Simulation summary

[r2SCAN+SOC] Au₃KSn₃(010) slab (Pmmn, No. 59), 11.5 Å thick layer: work function Φ = 4.09 eV
[r2SCAN meta-GGA] CuFe₅Ni₆(010) slab (Cmmm, No. 65), 10.5 Å thick layer: work function Φ = 4.68 eV
[rev-vdW-DF2] CaMoO₅Pb (Imm2, No. 44): strong optical absorption onset E_onset at 10 μm⁻¹ = 2.659 eV, reflectance (589 nm) = 18.07 %, optical constant n at 589 nm = 2.479, extinction coefficient at 589 nm = 0.000, optical constant n at 193 nm = 2.329, extinction coefficient at 193 nm = 1.462
[GAM] AgSbTe₂ (silver antimony telluride) (C2/m, No. 12), (010) surface, 4.3 Å thick layer: specific surface energy = 0.03 J m⁻²
[PBEsol+DMFT] Co₃Ta (P6₃/mmc, No. 194): largest screened d-shell local moment in the paramagnetic phase = 0.218 Bohr magnetons, max. d-shell μ_inst = 1.444 Bohr magnetons, quasiparticle mass renormalization = 1.486
[r2SCAN+D3(BJ)-ATM] Cu₂S₄SiSr (I4̄2m, No. 121), In at the Si position (In_Si), substitution level 1/4 (remark: doubtful): cell spin magnetic moment = 0.903 Bohr magnetons
[r2SCAN meta-GGA] OTi₆ (P3̄1c, No. 163): density of electronic states g(E) within roughly 0.4 eV on either side of the Fermi level = 0.743 states/eV per atom
[GGA-PBEsol] CsLiMgS₂(100) slab (I4̄m2, No. 119), 4.2 Å thick layer: ionization potential (IP) = 4.59 eV
[HSE06 hybrid DFT] sellaite (magnesium fluoride), (110) surface, 9.8 Å thick layer: CBM depth below vacuum = 2.25 eV
[optB88-vdW] As₅BGa₂In₂(100) slab (I4̄m2, No. 119), 4.0 Å thick layer: CBM depth below vacuum = 4.12 eV
[rVV10] ordered Sc₀.₅Ga₀.₅N (R3̄m, No. 166): computed minimum direct energy gap = 2.787 eV
[HSE06 hybrid DFT] SrZn3 (Pmmn), (100) surface, 8.6 Å film (remark: doubtful: it includes the strain energy of another functional's geometry): specific surface energy = 0.78 J m⁻²
[r2SCAN meta-GGA] Cu₃Pt₄ (R3, No. 146), neutral Pt vacancy (V_Pt) (site 1 of 2), 28-atom simulation cell, Cu-rich chemical potentials: defect formation enthalpy ΔHf = 1.26 eV
[AM05] Cd₃O₂S(010) slab (Cc, No. 9), 17.0 Å thick layer: computed band-gap energy = 0.56 eV
[HSE12s] CoPd (R3̄m, No. 166): computed band-gap energy = 0.00 eV; vs lab value: Pd0.5Co0.5 (alloy): band gap = 0 eV (metallic, no gap)
[DD-r2SCANH] ferroelectric RDP (Fdd2, No. 43), N at the O position (N_O) (next to 1 H and 1 P), substitution level 1/16 (remark: doubtful): computed max. energy gap near EF = 7.102 eV
[HSE06 hybrid DFT] Al₄CoRu₃(100) slab (I4/mmm, No. 139), 10.4 Å thick layer: work function Φ = 4.83 eV
[DD-PBE0] CdFr₂Se₂ (Ibam, No. 72), neutral H at an interstitial site (Hᵢ), simulation box of 30 atoms (remark: doubtful: differences from other cells or methods may come from unequal k-meshes, smearings or other settings): maximum site-projected spin moment = 0.330 Bohr magnetons
[PET-OMat-S (machine-learned potential)] AlCu₂Pt (C2/m, No. 12): cell volume per atom = 13.4 Å^3/atom
[r2SCAN+rVV10] LiO (lithium peroxide) (Pnma, No. 62), (001) surface, 9.2 Å thick layer: specific surface energy = 1.18 J m⁻²
[HSE06 hybrid DFT] AlLaPt(001) slab (Pnma, No. 62), 3.9 Å thick layer: work function Φ = 2.30 eV
[GGA-PBEsol] FeSb2 (Pnnm), (001) surface, 4.7 Å film: spin polarization ratio near the Fermi energy = -47.47 %, maximum site-projected spin moment = 1.937 Bohr magnetons
[BEEF-vdW] Al₄CoPtRu₂ (Cmmm, No. 65), neutral Co vacancy (V_Co), simulation box of 32 atoms: density of electronic states g(E) within roughly 0.4 eV on either side of the Fermi level = 0.460 states/eV per atom, cell spin magnetic moment = 0.001 Bohr magnetons, maximum site-projected spin moment = 0.001 Bohr magnetons
[HSE06 hybrid DFT] IrMn₂O₄ (Cmmm, No. 65): magnetic moment per atom = 1.29 μ_B/atom